Calculated properties

Task: estimate the r2SCAN meta-GGA result for the (001) surface of Mo2N [I41/amd].
Answer: surface energy per unit area 2.0 J/m²

Task: estimate the r2SCAN meta-GGA result for the Cs₂RbHf₃Ge₃SbO₁₆(010) surface [Cmc2₁, no. 36] (remark: perhaps lowered by a distortion).
Answer: surface energy per unit area 0.9 J/m²

Task: estimate the r2SCAN+rVV10 result for the BeSiSb₂(103) surface [I4̄2d, no. 122] (remark: may be polar).
Answer: surface energy per unit area 1.1 J/m²

Q: What does r2SCAN meta-GGA give for the L12 AgAu₃(221) surface [Pm3̄m, no. 221]?
A: The surface energy per unit area is 1.0 J/m².

Task: estimate the r2SCAN meta-GGA result for the GdMnCu₄(211) surface [F4̄3m, no. 216].
Answer: surface energy per unit area 1.5 J/m²

Task: estimate the r2SCAN meta-GGA result for the LiCu₂Sn(213̄0) surface [P6₃/mmc, no. 194].
Answer: surface energy per unit area 1.0 J/m²

Q: What does r2SCAN meta-GGA give for the Zr₂SiN₄(210) surface [Fd3̄m, no. 227]?
A: The surface energy per unit area is 1.2 J/m².

Task: estimate the r2SCAN+rVV10 result for the (010) surface of MgBe4Se5 [Cmc21].
Answer: surface energy per unit area 0.6 J/m²

Q: What does r2SCAN meta-GGA give for the (110) surface of BeCdSi2P4 [I-4]?
A: The surface energy per unit area is 0.9 J/m².

Task: estimate the r2SCAN meta-GGA result for the YTaRhIrSb₂(103) surface [I2₁2₁2₁, no. 24].
Answer: surface energy per unit area 1.7 J/m²

Task: estimate the r2SCAN meta-GGA result for the YTiTaO₆(031) surface [P2₁/c, no. 14].
Answer: surface energy per unit area 1.3 J/m²

Task: estimate the r2SCAN meta-GGA result for the Hf₂IrAl₃(101) surface [Ama2, no. 40].
Answer: surface energy per unit area 2.1 J/m²

Q: What does r2SCAN+U give for the (131) surface of CaMnO3 [Cmcm]?
A: The surface energy per unit area is 1.3 J/m².

Task: estimate the DFT (PBEsol) result for the TiWAs₂(202̄3) surface [P6̄m2, no. 187].
Answer: surface energy per unit area 2.0 J/m²

Q: What does r2SCAN+rVV10 give for the NaGaGeAs₂(011̄2) surface [R3m, no. 160]?
A: The surface energy per unit area is 0.6 J/m².

Task: estimate the r2SCAN+rVV10 result for the (010) surface of K2SnCl2F2 [Pnma].
Answer: surface energy per unit area 0.2 J/m²

Q: What does r2SCAN meta-GGA give for the Sn₂₃O₄₄(100) surface [P2/m, no. 10]?
A: The surface energy per unit area is 0.0 J/m².

Q: What does r2SCAN meta-GGA give for the HgZn₂Te₃(310) surface [Imm2, no. 44]?
A: The surface energy per unit area is 0.3 J/m².

Q: What does r2SCAN meta-GGA give for the spinel MgRh₂O₄(100) surface (remark: may be polar)?
A: The surface energy per unit area is 1.9 J/m².

Q: What does r2SCAN+rVV10 give for the HgZnSnS₄(123) surface [I4̄, no. 82] (remark: perhaps lowered by a distortion)?
A: The surface energy per unit area is 0.6 J/m².

Q: What does r2SCAN meta-GGA give for the Ca₂C₃(411) surface [I4̄3d, no. 220]?
A: The surface energy per unit area is 0.8 J/m².

Q: What does r2SCAN+rVV10 give for the RbCuSe(112̄3) surface [P6₃/mmc, no. 194]?
A: The surface energy per unit area is 0.4 J/m².

Task: estimate the r2SCAN+rVV10 result for a (010)-oriented surface of (ClF₂)(PF₆) [Pcca, no. 54].
Answer: surface energy per unit area 0.2 J/m²

Task: estimate the r2SCAN meta-GGA result for the Ni₂Be₂P(110) surface [I4mm, no. 107] (no spin).
Answer: surface energy per unit area 1.0 J/m²